| formula | symmetry | system | method | result |
|---|---|---|---|---|
| orthorhombic Lu₂Ni₃Si₅ | Ibam | r2SCAN structure, axes c < a < b | DFT (PBEsol) | ρλ along the a axis at constant λ 32.7 ×10⁻¹⁶ Ω m²; product of bulk resistivity and electron mean free path for current along b, with constant mean free path 21.7 ×10⁻¹⁶ Ω m²; ρ₀λ product along c (constant mean free path approximation) 19.9 ×10⁻¹⁶ Ω m²; ρ·λ (constant-MFP model, with ρ taken as 3/Tr σ) 23.6 ×10⁻¹⁶ Ω m² |
| rock-salt nickel monohydride | - | r2SCAN structure | DFT (r2SCAN) | resistivity–mean free path product, constant-λ approximation 6.95 ×10⁻¹⁶ Ω m² |